Simulation summary

According to r2SCAN on HSE06 geometries, N on O's site next to Y on Ge's site in alpha-quartz GeO2 [P3121] (charge +1, spin 1/2, about C1 symmetry) (remark: a lower, rearranged state exists) has a net spin magnetization summed over all Ge sites of 0.00 electrons, a net spin magnetization summed over all N sites of 0.68 electrons, a net spin magnetization summed over all O sites of 0.32 electrons and a net spin magnetization summed over all Y sites of 0.00 electrons.
According to DD-PBE0 on HSE06 geometries, Ge on La's site next to N on O's site in hexagonal La2O3 [P-3m1] (charge +3, spin 1/2, on the O site with 4 La at a mean 2.39 Å, about C1 symmetry) has a net spin magnetization summed over all Ge sites of 0.00 electrons, a net spin magnetization summed over all La sites of 0.01 electrons, a net spin magnetization summed over all N sites of 0.63 electrons and a net spin magnetization summed over all O sites of 0.35 electrons.